DFT results

* Pb2FeRuO6 in R3, (02-21) surface: r²SCAN surface energy 0.82 J/m²
* CdTeSe in P2₁3, (3 0 2) facet: r²SCAN+rVV10 surface energy 0.45 J/m²
* Os2TiAl in Fm-3m, (110) surface: GGA-PBEsol surface energy 2.85 J/m²
* MnFe₃Ga in P2₁/m, (2 1 1̄) facet: r²SCAN surface energy 1.92 J/m²